DFT results

Crystal  Symmetry  Case  Method  net μ_spin per cell [μ_B]  Highest spin moment of any atom [μ_B]
C40 chromium disilicide  P6222  copper incorporated on the silicon sublattice, sublattice concentration 1/18  r2SCAN meta-GGA  3.005  0.623